First-principles data

* La2Hf2O7 (space group C2/m): DD-r2SCANH calculated smallest direct gap 7.064 eV
* AgCNO (space group P2_1/m, No. 11), -1.5% [100] uniaxial strain: r2SCANh calculated smallest direct gap 4.319 eV
* ordered ZnS0.8Te0.2 (space group P3m1, No. 156): HSE12s calculated smallest direct gap 1.152 eV
* Hf2PtS5Se (space group P3m1): HSE06+D3(BJ) calculated smallest direct gap 1.924 eV
* ordered Sc0.5Al0.5N (space group R-3m, No. 166), -1.6% [11-20] uniaxial strain: hybrid DFT (HSE06) calculated smallest direct gap 3.843 eV
* Ruddlesden-Popper O4Sr2Ti (space group I4/mmm, No. 139), +1.5% shear, axes [100] and [001]: hybrid DFT (HSE06) calculated smallest direct gap 3.679 eV
* ordered In0.125Sc0.125Al0.75N (space group P3m1, No. 156): GW (G0W0@r2SCAN) calculated smallest direct gap 2.852 eV
* KBaSb (potassium barium antimonide) (space group P4/nmm, No. 129): hybrid DFT (HSE06) calculated smallest direct gap 1.382 eV, median energy of the optical transitions 3.648 eV